When Co6 Sc1 Ti1 (space group Fm3̄m) is calculated with r²SCAN, from the Fermi surface, the mean free-carrier plasma frequency ω_pl is 3.56 eV.

We ran r²SCAN+rVV10 on KCaCl3 (space group Pm-3m) and found that its magnetic moment per atom is 0.0 μB per atom.